{"compound": "chrome carbide (001) on top of barium tungstate (001)", "method": "r²SCAN+rVV10", "remark": "this method failed a lab check: work of separation", "interfacial work of separation [J/m²]": 1.78}
{"compound": "Bi(0001) on KCl(001) (rock salt structure)", "method": "r²SCAN+rVV10", "remark": "this method failed a lab check: a work of adhesion's change between two substrates", "interfacial work of separation [J/m²]": 0.18, "adhesion work (no more than twice the surface energy of the metal) [J/m²]": 0.18, "Young contact angle θY [deg]": 116}
{"compound": "Zr(0001) on TiN(001) (rock salt structure)", "method": "r²SCAN+rVV10", "remark": "this method failed its lab check", "interfacial work of separation [J/m²]": 3.29, "adhesion work (no more than twice the surface energy of the metal) [J/m²]": 3.29}
{"compound": "osmium(0001)/ζ-Fe2N-structured ditungsten carbide (101) stack", "method": "r²SCAN+rVV10", "interfacial work of separation [J/m²]": 4.68, "adhesion work (no more than twice the surface energy of the metal) [J/m²]": 4.68, "Young contact angle θY [deg]": 73, "film–substrate separation [Å]": 2.07}
{"compound": "P4/mmm MnIr(112) on Pmmn Ag3Sn(100)", "method": "r²SCAN+rVV10", "interfacial work of separation [J/m²]": 2.78, "shortest distance across the interface [Å]": 2.63, "ΔΦ (MnIr relative to Ag3Sn) [eV]": -0.19}
{"compound": "hafnium(0001) on top of SiGe(110)", "method": "r²SCAN+rVV10", "remark": "this method failed a lab check: work of separation", "interfacial work of separation [J/m²]": 3.49}
{"compound": "Cmcm TaB(001) on Fm-3m ZrO2(111)", "method": "r²SCAN+rVV10", "remark": "this method failed a lab check: work of separation", "interfacial work of separation [J/m²]": 1.73}
{"compound": "neodymium aluminate (10-11) on top of cadmium chloride (0001)", "method": "r²SCAN+rVV10", "interfacial work of separation [J/m²]": 0.29, "shortest distance across the interface [Å]": 3.02, "interface dipole potential step ΔV [eV]": 0.23}
{"compound": "Zr3Al3C5(0001) on top of hexagonal silicon nitride (10-10)", "method": "r²SCAN+rVV10", "remark": "this method failed a lab check: work of separation", "interfacial work of separation [J/m²]": 2.82}
{"compound": "calcium(111)/CuAl2-structured ditungsten boride (101) stack", "method": "r²SCAN+rVV10", "interfacial work of separation [J/m²]": 2.69, "adhesion work (no more than twice the surface energy of the metal) [J/m²]": 1.12, "Young contact angle θY [deg]": 0, "film–substrate separation [Å]": 2.16}
{"compound": "cubic boron nitride (110) on top of magnesium heptaboride (011)", "method": "r²SCAN+rVV10", "interfacial work of separation [J/m²]": 1.64, "shortest distance across the interface [Å]": 1.60, "interface dipole potential step ΔV [eV]": 0.34}
{"compound": "K(110) on GaN(11−20) (wurtzite structure)", "method": "r²SCAN+rVV10", "remark": "this method failed its lab check", "interfacial work of separation [J/m²]": 0.73, "adhesion work (no more than twice the surface energy of the metal) [J/m²]": 0.26, "Young contact angle θY [deg]": 0}
{"compound": "thorium(111) on top of barium zincate (0001)", "method": "r²SCAN+rVV10", "remark": "this method failed a lab check: work of separation", "interfacial work of separation [J/m²]": 2.62}
{"compound": "I41/amd TaBO4(100) on Pca21 CoAsS(120)", "method": "r²SCAN+rVV10", "interfacial work of separation [J/m²]": 0.71, "shortest distance across the interface [Å]": 1.94, "interface dipole potential step ΔV [eV]": 0.37}
{"compound": "cubic niobium nitride (100) on top of yttrium indium oxide (10-10)", "method": "r²SCAN+rVV10", "remark": "this method failed a lab check: work of separation", "interfacial work of separation [J/m²]": 1.96}
{"compound": "BaSbSe2F homobilayer", "method": "r²SCAN+rVV10", "work of adhesion [J/m²]": 0.335, "in-plane interlayer spring constant per unit area (k∥) [GPa/nm]": 13.1, "van der Waals gap (nucleus to nucleus) [Å]": 3.235}